Simulation summary

At the HSE06 level, CdBa2O3 in Immm (remark: doubtful) shows a mean electron mass of 0.60 electron masses.
At the r²SCAN level, InBiNa2Te4 in P2/m shows a mean electron mass of 0.30 electron masses.
At the r²SCAN level, AgYSr2S4 in P2/m shows a mean electron mass of 0.50 electron masses.
At the HISS level, InHg2AgSe4 in I-42m shows a mean electron mass of 0.07 electron masses.
According to r²SCAN, ordered NaTa0.5Nb2.5O8 in P1 has a mean electron mass of 1.51 electron masses.
At the r²SCAN level, GaCdAsS in R3m shows a mean electron mass of 0.07 electron masses.
According to HISS, Ga2AlB2Sb5 in R3m has a mean electron mass of 0.20 electron masses.
According to r²SCAN, KBrCl2 in R-3m has a mean electron mass of 1.21 electron masses.